| Compound | Symmetry | Case | Functional | Remark | Result |
|---|---|---|---|---|---|
| HfVCo4 | F-43m | Zr substituting for Hf, 1 in 4 | OFR2 | doubtful | M$_{tot}$ per cell 21.18 μB |
| thallium indium titanium chloride Tl$_2$InTiCl$_6$ | R$\bar{3}$ | bromine on the chlorine site, 1 in 18 | r2SCAN meta-GGA | - | M$_{tot}$ per cell 3 μB; highest spin moment of any atom 0.867 μB |